DFT results

* bilayer InTeBr: r2SCAN+rVV10 (remark: this method failed a lab check: normal stiffness) normal stiffness 32.6 GPa/nm
* Au(111) [Fm3̄m]/KAgO(101) [I4/mmm] interface: r2SCAN+rVV10 with HSE06 band edges (remark: this method failed a lab check: a barrier's change between two metals on one substrate) n-type Schottky barrier 1.63 eV, p-type Schottky barrier 1.33 eV
* Pb₂O₃(100) [P2₁/c] grown on Sb₂S₃(100) [Pnma]: r2SCAN+rVV10 with HSE06 band edges VBO (Pb₂O₃ − Sb₂S₃) -1.30 eV, CBO (Pb₂O₃ − Sb₂S₃) -1.10 eV
* WC(112̄0) [P6̄m2]/CdCl₂(0001) [R3̄m] interface: r2SCAN+rVV10 with HSE06 band edges (remark: this method failed a lab check: a barrier's change between two metals on one substrate) n-type Schottky barrier 0.434 eV, p-type Schottky barrier 4.43 eV
* CdS(110) [F4̄3m] grown on Rb₂Se(110) [Fm3̄m]: r2SCAN+rVV10 with HSE06 band edges VBO (CdS − Rb₂Se) -0.318 eV, CBO (CdS − Rb₂Se) -0.839 eV
* ScZr2In (space group I4/mmm): DFT-r2SCAN bulk elastic modulus 87 GPa
* CdTe(100) [F4̄3m] grown on Mg₂NF(001) [I4₁/amd]: r2SCAN+rVV10 with HSE06 band edges VBO (CdTe − Mg₂NF) 0.780 eV, CBO (CdTe − Mg₂NF) -1.60 eV
* Cu(111) on LaScO3(100) (orthorhombic perovskite structure): r2SCAN+rVV10 with HSE06 band edges n-type Schottky barrier 2.48 eV
* Ru(101̄0)/monolayer GeSe junction: r2SCAN+rVV10 with HSE06 band edges (remark: the sheet didn't stay whole; this method failed a lab check: a barrier's change between two contacts, against spectra) n-type Schottky barrier 0.499 eV, p-type Schottky barrier 1.37 eV
* NaF(100) [Fm3̄m] with an Ar(100) [Fm3̄m] overlayer: r2SCAN+rVV10 interface separation energy 0.131 J/m^2, shortest nearest-neighbor distance across the interface 3.34 Å, interface dipole potential -0.105 eV
* Cd₀.₅Zn₀.₅Se–Cd₀.₉₃₇₅Mg₀.₀₆₂₅S₀.₃₁₂₅Se₀.₆₈₇₅ heterointerface, coherently strained to (001)-oriented InP: HSE06 + spin-orbit coupling CBO (Cd0.9375Mg0.0625S0.3125Se0.6875 − Cd0.5Zn0.5Se) -0.235 eV, VBO (Cd0.5Zn0.5Se − Cd0.9375Mg0.0625S0.3125Se0.6875) 0.110 eV, calculated bandgap of Cd0.5Zn0.5Se 1.75 eV, calculated bandgap of Cd₀.₉₃₇₅Mg₀.₀₆₂₅S₀.₃₁₂₅Se₀.₆₈₇₅ 1.63 eV
* GdNbO₄(221̄) [C2/c] grown on Si(111) [Fd3̄m]: r2SCAN+rVV10 with HSE06 band edges (remark: 4f levels left out) VBO (GdNbO₄ − Si) -4.36 eV, CBO (GdNbO₄ − Si) -0.288 eV
* Ca₄P₂O(001) [I4/mmm] with a Mg(101̄0) [P6₃/mmc] overlayer: r2SCAN+rVV10 (remark: this method failed a lab check: work of separation) interface separation energy 0.780 J/m^2
* BaMoO₄(001) [I4₁/a] grown on LiF(100) [Fm3̄m]: r2SCAN+rVV10 with HSE06 band edges VBO (BaMoO₄ − LiF) 1.47 eV, CBO (BaMoO₄ − LiF) -4.86 eV
* AlGaN₂(100) [Pmc2₁] [wurtzite (11-20)] with a TaO₂(100) [P4₂/mnm] overlayer: r2SCAN+rVV10 shortest nearest-neighbor distance across the interface 1.75 Å, interface dipole potential 1.52 eV
* TcCoAl (space group I4mm, No. 107): DFT-r2SCAN net spin moment 0.42 μ_B/atom